Calculated properties

Compound	System	Functional	Remark	Elastic stiffness coefficient c44 (Voigt notation) [GPa]	Elastic stiffness coefficient c55 (Voigt notation) [GPa]	Elastic stiffness coefficient c66 (Voigt notation) [GPa]
Pca2₁ HfO2 with Gd on 12.5% and Nb on 12.5% of the cation sites	zero stress, single Hf24Gd4Nb4O64 SQS, single domain, axis 1 ∥ long axis, axis 3 ∥ P (fluorite reference)	PBEsol	not checked against measurements	82	79	119